We ran PBEsol on HSE06 geometries on a pair made of a vacant O site and C on the O site (Va<sub>O</sub>–C<sub>O</sub>) in monoclinic ZrO<sub>2</sub> (charge +1, spin 1/2, on the O site with 4 Zr at a mean 2.21 Å and the O site with 3 Zr at a mean 2.09 Å, about C1 symmetry, nucleus: Zr with 6 O at 2.07 to 2.24 Å and 1 C at 2.38 Å, 2.38 Å from the atom with the most spin) (remark: this charge is never the stable one; the isotropic part lacks core polarization) and found that its axial hyperfine parameter b of ⁹¹Zr (defined by A∥ = a + 2b) is -11.5 MHz.
We ran PBEsol on HSE06 geometries on Ti on the Hf site (Ti<sub>Hf</sub>) in ordered Hf<sub>0.5</sub>Zr<sub>0.5</sub>O<sub>2</sub> (Pc, no. 7) (polar orthorhombic phase, Hf and Zr in alternate (001) planes, charge -1, spin 1/2, about C1 symmetry, nucleus: Zr with 7 O at 2.05 to 2.25 Å, 3.42 Å from the atom with the most spin) (remark: hardly checked against measurements for such a metal; the isotropic part lacks core polarization) and found that its axial hyperfine parameter b of ⁹¹Zr (defined by A∥ = a + 2b) is 0.02 MHz.